Relaxed structures from a DFT study of these cases:
- an As vacancy with added N near the interface of Al2O3 on As-terminated GaAs(001)
- an As vacancy near the interface of Al2O3 on As-terminated GaAs(001)

They can include metastable forms and reference structures, such as a clean host or a free molecule. Learned potentials proposed many of the starting structures, and made any amorphous part.

A periodic cell (Al56As55Ga48H4NO78, charge +1, net moment 1 μB), relaxed in r2SCAN:
242
Lattice="11.3358 0 0 0 11.3358 0 -0.0883 -0.3394 31.3893" pbc="T T T"
As 10.143 4.031 0.203
As 3.604 3.574 0.291
As 1.251 6.679 0.29
As 7.505 7.356 0.329
As 0.858 0.417 0.383
H 11.249 5.168 0.353
As 10.307 10.041 0.57
As 4.831 10.175 0.743
As 6.539 0.605 0.925
Ga 8.509 5.446 1.581
Ga 11.293 2.515 1.744
Ga 2.73 5.345 1.726
Ga 5.351 2.706 1.763
Ga 0.068 8.111 1.841
Ga 5.882 8.235 1.917
Ga 2.752 11.06 1.914
Ga 8.565 10.968 2.093
As 7.058 3.998 3.038
As 4.25 6.797 3.108
As 1.375 3.921 3.23
As 9.876 6.765 3.205
As 4.13 1.207 3.318
As 9.921 1.212 3.308
As 1.447 9.54 3.295
As 7.148 9.587 3.487
Ga 8.433 2.64 4.631
Ga 11.297 5.35 4.632
Ga 5.672 5.399 4.558
Ga 2.886 8.142 4.674
Ga 0.025 11.044 4.674
Ga 5.625 11.099 4.706
Ga 2.765 2.604 4.753
Ga 8.569 8.135 4.787
As 1.396 1.127 6.126
As 7.073 1.183 6.069
As 4.267 4.017 6.061
As 9.876 3.988 6.085
As 1.42 6.752 6.053
As 7.062 6.753 6.101
As 4.237 9.632 6.086
As 9.963 9.635 6.111
Ga 5.662 2.592 7.498
Ga 11.3 2.555 7.511
Ga 2.841 5.393 7.516
Ga 8.49 5.38 7.545
Ga 0.046 8.202 7.497
Ga 5.671 8.232 7.503
Ga 2.836 11.052 7.537
Ga 8.505 11.073 7.49
As 9.9 1.145 8.932
As 4.269 1.162 8.919
As 1.411 3.966 8.915
As 7.07 3.973 8.944
As 4.252 6.829 8.921
As 9.943 6.812 8.915
As 1.43 9.612 8.93
As 7.09 9.658 8.912
Ga 5.672 5.424 10.345
Ga 8.509 8.222 10.323
Ga -0.004 11.033 10.317
Ga 2.849 2.575 10.35
Ga 8.495 2.572 10.361
Ga 0.014 5.392 10.356
Ga 2.849 8.228 10.371
Ga 5.702 11.105 10.357
As 1.424 1.113 11.7
As 9.897 9.637 11.743
As 4.275 9.675 11.742
As 7.102 1.194 11.815
As 4.26 4.037 11.764
As 9.869 4.031 11.766
As 1.474 6.763 11.791
As 7.111 6.81 11.767
Ga -0.031 2.538 13.039
Ga -0.02 8.173 13.099
Ga 5.683 8.243 13.135
Ga 5.722 2.719 13.211
Ga 2.867 11.095 13.166
Ga 8.54 11.089 13.207
Ga 2.914 5.404 13.319
Ga 8.439 5.389 13.301
As 4.282 1.288 14.51
As 1.389 3.845 14.495
As 1.417 9.565 14.46
As 9.996 1.175 14.551
As 7.039 9.65 14.591
As 4.481 6.847 14.725
As 9.981 6.77 14.654
As 7.039 4.048 14.842
Ga 8.8 8.524 15.846
Ga 5.676 -0.107 15.923
Ga 2.876 8.25 15.907
Ga 0.182 11.079 15.894
Ga 2.854 2.599 16.045
Ga 11.247 5.082 15.987
Ga 8.545 2.499 16.069
Ga 5.771 5.528 16.592
As 1.924 6.164 17.026
As 3.712 10.266 17.121
As 9.601 10.318 17.148
As 1.899 0.673 17.408
As 7.049 1.095 17.548
As 9.988 3.733 17.533
As 3.682 4.45 17.539
H 5.945 2.171 17.722
N 6.897 6.264 18.029
H 1.379 6.432 18.409
Al 8.397 5.299 18.551
Al 10.023 9.803 19.39
Al 4.23 10.17 19.453
O 9.606 6.097 19.585
Al 6.377 7.138 19.558
O 5.036 8.595 19.843
O 10.875 8.277 19.893
O 5.287 0.202 20.064
O 8.093 4.311 20.132
O 8.38 10.092 20.052
O 2.56 10.239 20.141
Al 7.239 0.079 20.246
O 2.212 7.437 20.219
O 2.696 1.928 20.254
Al 1.459 0.512 20.387
O 5.427 3.162 20.395
O 5.082 6.153 20.444
Al 1.171 9.011 20.359
O 0.042 10.597 20.388
O 8.221 1.551 20.544
Al 4.409 1.704 20.551
O 0.229 1.902 20.573
O 0.301 4.599 20.551
Al 1.507 5.861 20.749
Al 3.938 7.476 20.652
O 7.669 7.69 20.666
Al 7.195 3.014 20.781
O 2.783 4.617 20.8
Al 9.815 4.718 20.791
Al 9.526 7.374 20.825
Al 1.483 3.222 20.886
Al 4.535 4.606 21.102
Al 9.951 1.616 21.25
Al 7.803 9.155 21.766
O 9.658 3.231 22.006
O 9.698 6.01 22.075
O 9.545 8.845 22.07
O 1.023 8.993 22.137
O 7.166 10.846 22.068
O 1.747 0.545 22.261
O 4.377 1.615 22.324
Al 10.886 10.054 22.338
O 3.752 7.667 22.392
O 10.116 0.347 22.462
O 1.299 6.32 22.473
O 6.971 2.851 22.562
O 1.437 3.384 22.845
O 4.795 4.432 22.826
Al 3.376 0.323 23.005
Al 2.056 7.863 22.969
O 4.107 10.171 22.974
O 6.661 8.442 23.116
Al 4.923 8.736 23.234
Al 5.413 2.553 23.411
Al 8.54 3.014 23.359
Al 1.32 1.742 23.523
Al 1.295 5.001 23.643
Al 7.48 0.165 23.695
Al 9.512 5.888 23.795
O 8.607 1.498 24.181
O 11.15 10.248 24.155
O 5.988 0.87 24.339
O 8.482 4.464 24.32
O 8.745 7.331 24.419
Al 10.01 0.352 24.475
O 2.714 1.088 24.475
Al 4.58 4.992 24.55
O 2.739 5.542 24.549
O 8.619 10.365 24.533
O -0.059 1.733 24.57
O 11.071 5.316 24.574
O 2.047 8.42 24.639
Al 6.731 7.606 24.778
O 4.968 3.267 24.936
O 4.92 8.182 24.913
O 6.265 5.875 24.981
Al 9.106 8.837 25.295
Al 0.759 9.457 25.355
Al 7.486 4.839 25.783
Al 3.478 8.945 25.768
Al 5.596 0.309 25.974
O 4.225 10.543 25.952
Al 2.83 0.489 26.156
O 7.57 8.449 26.24
Al -0.037 1.93 26.334
Al 2.713 5.993 26.328
O 10.711 8.697 26.269
Al 10.797 5.08 26.376
O 1.871 10.302 26.36
O 10.274 0.482 26.496
O 4.121 4.985 26.459
O 8.973 5.548 26.59
Al 4.724 3.34 26.703
O 4.444 1.47 26.821
O 1.674 1.81 26.814
O 6.967 0.004 26.92
O 10.622 3.431 26.924
O 6.558 3.803 26.949
O 1.098 5.587 26.902
O 3.153 7.636 26.946
Al 7.712 8.357 27.969
Al 11.106 8.66 28.078
Al 10.304 0.287 28.263
O 3.762 3.112 28.418
Al 8.822 5.591 28.365
Al 1.707 2.318 28.548
O 7.433 6.691 28.507
Al 6.926 0.083 28.632
O 9.402 8.58 28.61
Al 4.435 1.356 28.721
Al 6.815 3.526 28.708
O 10.533 5.471 28.669
O 1.021 7.579 28.654
Al 2.944 7.67 28.744
O 0.18 10.318 28.662
O 11.149 1.756 28.751
Al 1.031 5.702 28.817
Al 10.538 3.52 28.926
O 8.512 3.932 28.893
O 5.126 -0.277 28.997
O 6.235 1.89 28.982
O 2.886 5.854 29.041
O 8.782 -0.01 29.127
O 2.646 0.862 29.072
O 1.052 3.868 29.088
O 7.099 9.49 29.208
O 4.826 7.75 29.298
O 5.674 4.822 29.393
O 2.923 9.394 29.368
Al 1.736 10.715 29.549
Al 3.902 4.462 29.609
Al 6.1 6.538 29.744
Al 4.735 9.51 29.736
Al 8.787 9.689 29.953
H 6.826 0.415 30.855

A periodic cell (Al56As55Ga48H4NO78, charge +1, net moment 1 μB), relaxed in r2SCAN:
242
Lattice="11.3358 0 0 0 11.3358 0 -0.0883 -0.3394 31.3893" pbc="T T T"
As 9.618 3.468 0.054
As 3.618 3.53 0.283
As 1.105 6.532 0.279
As 7.518 7.298 0.34
As 0.857 0.406 0.388
H 0.036 5.477 0.51
As 10.312 10.03 0.574
As 4.836 10.154 0.746
As 6.542 0.591 0.931
Ga 8.55 5.273 1.41
Ga 11.136 2.524 1.646
Ga 2.679 5.273 1.705
Ga 5.352 2.674 1.772
Ga 0.013 8.063 1.825
Ga 5.868 8.175 1.891
Ga 2.731 11.018 1.899
Ga 8.546 10.943 2.093
As 7.039 3.974 3.021
As 4.2 6.745 3.068
As 9.805 6.681 3.137
As 1.286 3.857 3.174
As 4.09 1.167 3.301
As 9.903 1.165 3.314
As 1.406 9.489 3.266
As 7.109 9.54 3.468
Ga 5.609 5.331 4.509
Ga 8.37 2.576 4.59
Ga 11.231 5.3 4.574
Ga 2.827 8.076 4.633
Ga 11.301 10.973 4.648
Ga 2.673 2.543 4.7
Ga 8.509 8.043 4.734
Ga 5.565 11.039 4.677
As 7.003 1.128 6.043
As 9.803 3.936 6.048
As 4.18 3.959 6.017
As 1.346 6.694 6.019
As 1.325 1.062 6.102
As 6.976 6.687 6.067
As 4.163 9.57 6.056
As 9.895 9.553 6.074
Ga 5.57 2.531 7.446
Ga 8.429 11 7.43
Ga 11.207 2.488 7.458
Ga 2.755 5.327 7.466
Ga 8.395 5.308 7.497
Ga 11.306 8.13 7.462
Ga 5.585 8.161 7.458
Ga 2.751 10.978 7.498
As 4.177 1.097 8.876
As 9.81 1.074 8.894
As 1.307 3.906 8.867
As 6.975 3.899 8.918
As 4.147 6.769 8.891
As 9.833 6.752 8.871
As 1.337 9.55 8.914
As 7.01 9.587 8.857
Ga 2.725 2.494 10.275
Ga 8.389 2.474 10.324
Ga 11.213 5.313 10.284
Ga 5.568 5.363 10.29
Ga 8.421 8.174 10.281
Ga 5.613 11.022 10.273
Ga 11.218 10.961 10.289
Ga 2.741 8.155 10.352
As 1.311 1.046 11.668
As 9.762 3.946 11.73
As 4.127 3.961 11.679
As 1.254 6.731 11.739
As 7.013 6.76 11.714
As 4.207 9.613 11.698
As 7.024 1.036 11.778
As 9.779 9.583 11.753
Ga 11.179 2.449 13.017
Ga 5.585 2.558 13.031
Ga 2.665 5.308 13.132
Ga 5.667 8.242 13.1
Ga 2.779 11.022 13.09
Ga 8.371 5.374 13.218
Ga 11.12 8.11 13.161
Ga 8.409 10.938 13.292
As 4.166 1.213 14.443
As 4.161 6.871 14.44
As 1.33 9.52 14.417
As 1.239 3.785 14.461
As 9.838 1.14 14.585
As 6.947 3.893 14.603
As 9.747 6.759 14.739
As 6.982 9.483 14.77
Ga 5.13 5.079 15.691
Ga 0.154 11.12 15.805
Ga 5.575 -0.158 15.861
Ga 11.093 5.068 15.914
Ga 2.74 8.215 15.935
Ga 2.714 2.508 15.963
Ga 8.421 2.531 16.102
Ga 8.305 8.007 16.456
As 1.811 6.107 16.994
As 9.981 9.734 17.057
As 3.665 10.233 17.146
As 1.837 0.634 17.398
As 3.603 4.39 17.417
As 6.972 1.058 17.467
As 9.793 3.885 17.541
H 5.927 2.15 17.703
N 7.629 7.242 18.084
H 1.385 6.356 18.425
Al 8.488 5.677 18.684
Al 10.094 9.817 19.42
Al 7.147 8.322 19.482
Al 4.321 10.288 19.483
O 8.189 9.988 19.646
O 9.784 6.218 19.738
O 11.028 8.351 19.948
O 5.318 8.832 19.908
O 5.394 0.293 20.11
O 2.642 10.353 20.139
O 2.776 1.964 20.231
O 8.162 4.461 20.15
O 2.425 7.515 20.2
Al 7.29 0.052 20.339
Al 1.522 0.596 20.372
O 5.525 3.215 20.397
O 5.158 6.14 20.405
Al 1.339 9.053 20.36
O 0.082 10.697 20.382
O 8.29 1.551 20.51
O 0.306 1.993 20.544
Al 4.488 1.792 20.579
O 0.419 4.683 20.571
Al 4.238 7.535 20.608
Al 1.69 5.923 20.739
Al 7.301 3.095 20.757
O 2.888 4.608 20.782
Al 1.573 3.291 20.903
Al 9.928 4.809 20.857
Al 9.75 7.472 21.009
O 7.912 7.855 21.014
Al 4.646 4.686 21.12
Al 10.038 1.695 21.236
O 9.702 3.293 21.992
O 9.786 9.026 22.119
O 1.2 9.1 22.128
O 7.407 10.8 22.098
O 9.873 6.065 22.188
O 1.777 0.604 22.262
O 4.414 1.693 22.343
Al 8.021 9.089 22.324
O 3.9 7.761 22.367
Al 11.122 10.237 22.356
O 10.235 0.472 22.477
O 7.056 2.865 22.547
O 1.441 6.383 22.462
O 1.502 3.444 22.853
O 4.879 4.459 22.859
O 4.229 10.272 22.948
Al 3.421 0.386 23.011
Al 2.197 7.925 22.955
Al 4.956 8.818 23.322
Al 5.474 2.641 23.403
Al 8.608 3.066 23.374
O 6.703 8.533 23.395
Al 1.363 1.81 23.551
Al 7.571 0.237 23.732
Al 1.359 5.069 23.657
Al 9.612 5.93 23.899
O 8.689 1.549 24.209
O -0.026 10.4 24.17
O 6.062 0.909 24.329
O 8.53 4.511 24.34
O 8.912 7.441 24.389
Al 10.113 0.431 24.512
O 2.749 1.12 24.483
O 8.708 10.368 24.492
O -0.001 1.841 24.609
Al 4.62 5.014 24.589
O 11.166 5.347 24.64
O 2.803 5.586 24.574
O 2.095 8.473 24.631
O 5.015 3.289 24.956
Al 6.617 7.66 24.988
O 4.866 8.206 24.989
O 6.308 5.913 25.059
Al 9.152 8.868 25.364
Al 0.815 9.505 25.368
Al 7.545 4.859 25.828
Al 3.448 9.018 25.845
O 4.28 10.589 25.92
Al 5.646 0.356 25.968
Al 2.889 0.535 26.171
O 7.611 8.468 26.295
O 10.766 8.768 26.286
Al 0.018 1.988 26.39
Al 2.762 6.018 26.367
O 1.965 10.3 26.387
O 10.339 0.509 26.478
O 4.171 5.011 26.483
Al 10.871 5.107 26.467
O 9.028 5.619 26.589
Al 4.771 3.365 26.73
O 4.493 1.497 26.829
O 1.741 1.844 26.824
O 7.018 0.019 26.904
O 10.643 3.463 26.96
O 6.598 3.814 26.963
O 1.173 5.599 26.967
O 3.166 7.666 26.979
Al 7.752 8.376 28.034
Al 11.156 8.68 28.107
Al 10.361 0.31 28.253
O 3.789 3.129 28.428
Al 8.868 5.632 28.375
O 7.456 6.71 28.513
Al 6.969 0.112 28.625
Al 1.759 2.347 28.572
O 9.447 8.6 28.623
Al 4.472 1.371 28.739
O 11.229 1.764 28.714
Al 6.85 3.546 28.737
O 10.578 5.501 28.669
O 1.063 7.605 28.692
O 0.226 10.339 28.657
Al 2.979 7.689 28.774
O 8.524 3.994 28.861
Al 1.072 5.723 28.906
O 5.167 -0.269 28.977
O 6.268 1.902 28.977
O 8.833 0.017 29.089
O 2.689 0.873 29.081
Al 10.565 3.525 29.068
O 1.09 3.881 29.149
O 2.937 5.882 29.095
O 7.152 9.531 29.238
O 4.871 7.78 29.287
O 5.692 4.832 29.398
O 2.956 9.414 29.383
Al 3.93 4.468 29.641
Al 1.769 10.736 29.575
Al 4.765 9.534 29.746
Al 6.123 6.546 29.754
Al 8.844 9.748 29.954
H 6.831 0.42 30.864

A periodic cell (Al56As55Ga48H4NO78), relaxed in r2SCAN:
242
Lattice="11.3358 0 0 0 11.3358 0 -0.0883 -0.3394 31.3893" pbc="T T T"
As 9.624 3.465 0.045
As 3.632 3.541 0.262
As 1.115 6.535 0.275
As 7.515 7.282 0.338
As 0.859 0.389 0.383
H 0.043 5.475 0.473
As 10.305 10.014 0.56
As 4.834 10.138 0.741
As 6.537 0.576 0.939
Ga 8.543 5.252 1.409
Ga 11.13 2.498 1.641
Ga 2.672 5.255 1.706
Ga 5.342 2.661 1.772
Ga 0.003 8.042 1.827
Ga 5.86 8.15 1.888
Ga 2.725 10.993 1.899
Ga 8.541 10.916 2.094
As 7.035 3.946 3.029
As 4.194 6.718 3.075
As 9.798 6.652 3.14
As 1.28 3.827 3.173
As 4.082 1.142 3.302
As 9.898 1.137 3.316
As 1.399 9.463 3.269
As 7.101 9.51 3.47
Ga 5.6 5.296 4.522
Ga 8.359 2.538 4.602
Ga 11.221 5.262 4.582
Ga 2.813 8.041 4.643
Ga 2.66 2.508 4.709
Ga 8.495 8.006 4.742
Ga 11.289 10.939 4.659
Ga 5.553 11.004 4.685
As 4.17 3.917 6.028
As 1.334 6.653 6.029
As 1.315 1.022 6.114
As 6.993 1.085 6.056
As 9.795 3.893 6.06
As 6.968 6.646 6.081
As 4.153 9.531 6.067
As 9.886 9.507 6.084
Ga 8.415 10.945 7.447
Ga 11.193 2.438 7.481
Ga 5.554 2.482 7.466
Ga 2.739 5.279 7.483
Ga 8.383 5.257 7.518
Ga 5.569 8.114 7.479
Ga 11.289 8.079 7.486
Ga 2.734 10.931 7.519
As 4.162 1.043 8.895
As 9.797 1.01 8.911
As 6.964 3.843 8.937
As 1.296 3.854 8.885
As 4.131 6.716 8.909
As 9.82 6.694 8.897
As 1.322 9.495 8.936
As 6.999 9.531 8.878
Ga 2.708 2.438 10.304
Ga 8.369 2.398 10.348
Ga 11.196 5.245 10.319
Ga 5.552 5.306 10.313
Ga 8.4 8.109 10.317
Ga 11.196 10.893 10.327
Ga 5.595 10.962 10.3
Ga 2.724 8.096 10.384
As 1.297 0.982 11.692
As 4.122 3.895 11.706
As 9.75 3.85 11.748
As 6.993 6.688 11.745
As 4.199 9.546 11.723
As 7.003 0.965 11.811
As 1.238 6.666 11.766
As 9.76 9.507 11.792
Ga 11.149 2.349 13.071
Ga 5.571 2.491 13.081
Ga 5.652 8.176 13.148
Ga 2.762 10.951 13.116
Ga 2.657 5.242 13.157
Ga 8.365 5.282 13.233
Ga 11.099 8.024 13.218
Ga 8.373 10.851 13.341
As 1.289 9.498 14.427
As 4.147 1.149 14.484
As 1.225 3.717 14.473
As 4.133 6.808 14.477
As 9.807 1.028 14.638
As 6.934 3.82 14.656
As 9.67 6.671 14.756
As 6.962 9.391 14.841
Ga 5.137 5.046 15.756
Ga 11.071 5.018 15.903
Ga 2.669 8.171 15.939
Ga -0.027 10.906 15.932
Ga 5.534 11.084 15.899
Ga 2.658 2.425 15.998
Ga 8.425 2.438 16.139
Ga 8.268 7.931 16.617
As 1.762 6.071 17.01
As 10.347 9.112 17.186
As 3.602 10.176 17.163
As 1.756 0.555 17.418
As 3.557 4.333 17.432
As 6.987 0.939 17.518
As 9.882 3.732 17.554
H 5.962 2.038 17.801
N 7.407 6.866 18.027
H 1.314 6.315 18.437
Al 8.567 5.523 18.608
Al 10.152 9.829 19.41
Al 4.323 10.289 19.47
Al 6.595 7.413 19.578
O 9.799 6.197 19.682
O 5.195 8.752 19.878
O 8.54 10.225 20.041
O 5.375 0.32 20.072
O 11.023 8.342 20.109
Al 7.352 0.164 20.25
O 2.79 2.04 20.223
O 8.14 4.51 20.162
O 2.361 7.548 20.195
O 2.681 10.369 20.187
O 5.262 6.281 20.346
Al 1.546 0.621 20.368
O 5.523 3.281 20.383
Al 1.312 9.117 20.4
O 0.157 10.688 20.381
O 8.296 1.677 20.493
Al 4.5 1.826 20.556
O 0.32 2.015 20.558
O 0.419 4.692 20.583
Al 4.09 7.581 20.628
Al 1.617 5.981 20.734
Al 7.294 3.15 20.776
O 2.916 4.746 20.761
O 7.822 7.822 20.804
Al 1.594 3.327 20.897
Al 9.927 4.821 20.853
Al 9.67 7.469 20.957
Al 4.674 4.756 21.086
Al 10.04 1.709 21.225
Al 7.939 9.268 21.885
O 9.725 3.32 21.993
O 7.286 10.957 22.075
O 1.828 0.674 22.246
O 9.806 6.082 22.163
O 9.669 8.967 22.186
O 1.189 9.137 22.177
O 4.451 1.725 22.324
O 10.213 0.459 22.449
O 3.882 7.753 22.375
Al 11.023 10.176 22.356
O 1.408 6.427 22.465
O 7.057 2.94 22.557
O 1.541 3.493 22.845
O 4.908 4.583 22.813
Al 3.448 0.416 22.992
Al 2.183 7.956 22.979
O 4.203 10.273 22.963
O 6.755 8.584 23.188
Al 5.011 8.841 23.259
Al 5.503 2.637 23.415
Al 8.623 3.103 23.365
Al 1.402 1.849 23.532
Al 7.575 0.264 23.717
Al 1.367 5.111 23.651
Al 9.591 5.964 23.879
O 8.699 1.591 24.187
O -0.051 10.399 24.163
O 6.076 0.971 24.341
O 8.552 4.534 24.346
O 8.802 7.415 24.45
Al 10.11 0.457 24.495
O 2.787 1.162 24.472
O 8.718 10.459 24.539
O 0.021 1.86 24.573
Al 4.655 5.092 24.553
O 11.161 5.403 24.619
O 2.814 5.643 24.556
O 2.133 8.504 24.648
Al 6.797 7.688 24.817
O 4.996 3.353 24.916
O 4.978 8.248 24.924
O 6.343 5.954 25.007
Al 9.167 8.925 25.313
Al 0.844 9.549 25.358
Al 7.556 4.906 25.816
Al 3.543 9.025 25.791
O 4.306 10.62 25.929
Al 5.665 0.394 25.972
Al 2.904 0.57 26.158
Al 2.776 6.061 26.346
O 7.625 8.552 26.253
O 10.786 8.785 26.252
Al 0.04 2.029 26.35
Al 10.877 5.143 26.444
O 1.965 10.369 26.376
O 10.359 0.564 26.473
O 4.191 5.064 26.463
O 9.045 5.643 26.594
Al 4.773 3.412 26.698
O 4.507 1.543 26.815
O 1.756 1.894 26.806
O 7.034 0.086 26.916
O 10.672 3.498 26.942
O 6.602 3.85 26.939
O 1.182 5.642 26.946
O 3.213 7.704 26.952
Al 7.761 8.426 27.98
Al 11.168 8.717 28.071
Al 10.377 0.36 28.242
O 3.796 3.173 28.409
Al 8.882 5.675 28.374
O 7.472 6.762 28.493
Al 6.983 0.158 28.632
Al 1.768 2.386 28.555
O 9.46 8.634 28.591
O 0.232 10.375 28.639
Al 4.483 1.416 28.728
O 11.248 1.805 28.728
Al 6.855 3.589 28.716
O 10.591 5.532 28.681
O 1.08 7.646 28.663
Al 2.999 7.731 28.744
O 8.527 4.038 28.858
Al 1.086 5.765 28.887
O 5.179 -0.223 28.986
O 6.276 1.948 28.979
O 8.853 0.058 29.087
O 2.698 0.911 29.064
Al 10.586 3.564 29.07
O 1.11 3.924 29.137
O 2.948 5.925 29.078
O 7.17 9.566 29.215
O 4.884 7.821 29.271
O 5.698 4.876 29.372
O 2.969 9.452 29.362
Al 1.778 10.771 29.549
Al 3.939 4.507 29.623
Al 6.138 6.587 29.727
Al 4.774 9.571 29.734
Al 8.864 9.777 29.92
H 6.836 0.404 30.874

A periodic cell (Al56As55Ga48H4NO78), relaxed in r2SCAN:
242
Lattice="11.3358 0 0 0 11.3358 0 -0.0883 -0.3394 31.3893" pbc="T T T"
As 9.628 3.467 0.038
As 3.653 3.543 0.251
As 1.117 6.527 0.267
As 7.526 7.28 0.331
As 0.866 0.381 0.383
H 0.045 5.466 0.464
As 10.307 10.006 0.546
As 4.842 10.131 0.739
As 6.545 0.567 0.943
Ga 8.547 5.245 1.409
Ga 11.135 2.484 1.63
Ga 2.679 5.242 1.701
Ga 5.352 2.651 1.776
Ga 0.007 8.034 1.822
Ga 5.868 8.139 1.883
Ga 2.733 10.98 1.9
Ga 8.55 10.9 2.093
As 7.049 3.93 3.034
As 9.81 6.636 3.141
As 4.205 6.7 3.073
As 1.29 3.808 3.167
As 4.093 1.126 3.305
As 9.91 1.12 3.313
As 1.409 9.445 3.269
As 7.112 9.491 3.469
Ga 5.61 5.276 4.526
Ga 8.374 2.514 4.607
Ga 11.234 5.239 4.583
Ga 2.825 8.019 4.645
Ga 2.669 2.489 4.71
Ga 8.505 7.986 4.744
Ga 11.299 10.919 4.661
Ga 5.566 10.982 4.69
As 4.186 3.889 6.032
As 1.354 6.622 6.034
As 1.331 0.994 6.117
As 7.011 1.056 6.063
As 9.816 3.862 6.067
As 6.985 6.619 6.086
As 4.17 9.501 6.074
As 9.897 9.486 6.088
Ga 11.212 2.402 7.493
Ga 5.572 2.451 7.471
Ga 2.76 5.246 7.494
Ga 8.401 5.225 7.522
Ga 5.588 8.081 7.49
Ga 11.302 8.051 7.481
Ga 2.751 10.9 7.524
Ga 8.428 10.916 7.467
As 4.186 1.006 8.902
As 9.82 0.975 8.932
As 1.323 3.81 8.899
As 6.986 3.805 8.943
As 4.159 6.674 8.925
As 9.842 6.66 8.896
As 1.336 9.458 8.934
As 7.017 9.492 8.899
Ga 2.739 2.391 10.324
Ga 11.222 5.212 10.316
Ga 5.585 5.26 10.335
Ga 8.427 8.062 10.331
Ga 11.217 10.843 10.346
Ga 5.605 10.921 10.321
Ga 8.39 2.369 10.368
Ga 2.736 8.055 10.38
As 1.32 0.933 11.709
As 4.159 3.844 11.731
As 4.185 9.505 11.731
As 7.034 0.915 11.821
As 9.77 3.844 11.757
As 1.272 6.613 11.771
As 7.024 6.645 11.772
As 9.788 9.445 11.817
Ga 11.166 2.325 13.049
Ga 5.609 2.431 13.106
Ga 5.656 8.145 13.134
Ga 2.692 5.198 13.176
Ga 11.135 7.951 13.234
Ga 2.758 10.892 13.163
Ga 8.404 5.257 13.29
Ga 8.388 10.79 13.36
As 4.192 1.067 14.501
As 1.269 3.653 14.474
As 4.19 6.741 14.497
As 1.315 9.375 14.495
As 9.877 0.969 14.597
As 7.002 3.75 14.684
As 9.763 6.616 14.844
As 6.975 9.294 14.827
Ga 5.216 4.979 15.776
Ga 0.01 10.813 15.941
Ga 5.571 10.987 15.923
Ga 2.703 2.348 15.986
Ga 11.153 4.912 15.964
Ga 2.764 8.095 15.988
Ga 8.472 2.299 16.148
Ga 8.335 7.834 16.664
As 1.858 5.964 17.045
As 9.459 9.97 17.159
As 3.619 10.128 17.218
As 1.755 0.51 17.406
As 3.637 4.226 17.439
As 6.957 0.914 17.539
As 10.04 3.478 17.598
H 5.891 2.029 17.705
N 7.594 6.632 17.962
Al 8.758 5.303 18.486
H 1.437 6.196 18.485
Al 10.033 9.848 19.42
Al 4.234 10.348 19.563
O 9.812 6.016 19.75
Al 6.959 6.586 19.709
O 10.97 8.332 19.928
O 7.624 4.789 19.982
O 5.301 0.403 20.07
O 8.39 10.175 20.098
Al 7.245 0.198 20.236
O 2.732 2.03 20.229
O 2.39 7.573 20.204
O 5.089 8.995 20.198
O 2.545 10.434 20.18
Al 1.463 0.63 20.389
O 8.224 1.749 20.444
O 5.444 3.291 20.396
O 5.264 6.272 20.354
Al 1.256 9.115 20.368
O 0.041 10.697 20.402
Al 4.436 1.86 20.575
O 0.275 2.053 20.586
O 0.553 4.71 20.587
Al 4.162 7.647 20.639
Al 7.218 3.246 20.708
O 2.965 4.716 20.79
Al 1.747 5.995 20.772
O 7.885 7.649 20.802
Al 1.634 3.315 20.932
Al 9.701 7.45 20.94
Al 10.201 4.857 20.997
Al 4.682 4.764 21.127
Al 9.969 1.728 21.175
Al 7.872 9.253 21.729
O 9.627 3.394 21.889
O 9.637 8.985 22.087
O 1.102 9.108 22.139
O 7.216 10.984 22.06
O 9.954 6.126 22.219
O 1.769 0.699 22.269
O 4.392 1.755 22.347
Al 10.959 10.211 22.326
O 10.139 0.503 22.427
O 3.87 7.714 22.397
O 7.016 3.004 22.508
O 1.446 6.433 22.483
O 4.914 4.606 22.843
O 1.52 3.523 22.87
Al 3.398 0.438 23.012
Al 2.18 8.002 22.96
O 4.076 10.259 23.016
O 6.743 8.585 23.105
Al 5.002 8.867 23.181
Al 8.565 3.154 23.327
Al 5.478 2.665 23.413
Al 1.369 1.878 23.556
Al 7.544 0.283 23.68
Al 1.39 5.145 23.695
Al 9.624 6.011 23.927
O 8.655 1.642 24.146
O 11.241 10.433 24.132
O 6.05 0.993 24.328
O 8.558 4.579 24.315
O 8.808 7.468 24.419
Al 10.066 0.5 24.483
O 2.755 1.202 24.487
O 8.693 10.507 24.531
O -0.026 1.901 24.573
Al 4.672 5.126 24.575
O 2.835 5.656 24.589
O 2.117 8.552 24.631
O 11.183 5.436 24.663
Al 6.795 7.731 24.764
O 5.007 3.38 24.928
O 4.999 8.302 24.877
O 6.351 5.993 24.994
Al 9.158 8.974 25.297
Al 0.826 9.6 25.332
Al 3.561 9.041 25.741
Al 7.557 4.94 25.801
O 4.276 10.648 25.947
Al 5.645 0.416 25.965
Al 2.879 0.603 26.171
O 7.618 8.584 26.224
O 10.776 8.822 26.234
Al 0.016 2.058 26.355
Al 2.803 6.078 26.371
O 1.908 10.436 26.368
O 10.329 0.598 26.47
O 4.23 5.1 26.486
Al 10.891 5.181 26.499
O 9.041 5.678 26.571
Al 4.786 3.437 26.706
O 4.5 1.571 26.817
O 1.736 1.944 26.802
O 7.014 0.106 26.911
O 6.623 3.878 26.934
O 3.227 7.741 26.931
O 10.653 3.525 26.962
O 1.215 5.648 26.964
Al 7.75 8.461 27.951
Al 11.167 8.745 28.052
Al 10.367 0.38 28.238
O 3.797 3.204 28.409
Al 8.877 5.72 28.353
O 7.466 6.798 28.472
Al 6.976 0.189 28.627
Al 1.752 2.416 28.554
O 10.598 5.584 28.617
O 1.086 7.678 28.648
O 9.454 8.66 28.568
O 0.221 10.399 28.637
Al 4.478 1.449 28.729
O 11.24 1.824 28.727
Al 6.868 3.621 28.712
Al 3.006 7.767 28.726
O 8.538 4.085 28.86
Al 1.096 5.795 28.893
O 5.179 -0.185 29.001
O 2.688 0.939 29.047
O 6.281 1.982 28.971
O 8.843 0.079 29.084
Al 10.572 3.582 29.054
O 1.093 3.951 29.143
O 2.959 5.957 29.074
O 7.162 9.587 29.201
O 4.887 7.849 29.26
O 5.707 4.904 29.365
O 2.974 9.483 29.35
Al 1.774 10.794 29.535
Al 3.951 4.536 29.622
Al 6.142 6.618 29.715
Al 4.78 9.598 29.728
Al 8.857 9.791 29.906
H 6.847 0.402 30.879
